Formula & Space group & Theory & Remark & Density of states within about 0.2 eV of the Fermi level [states/eV per atom] \\
\hline
Sn$_2$VSe$_4$Te$_2$ & P3m1, No. 156 & rev-vdW-DF2 & doubtful: it relaxed to a cell whose proportions differ from the given one's by over 8% & 0.486 \\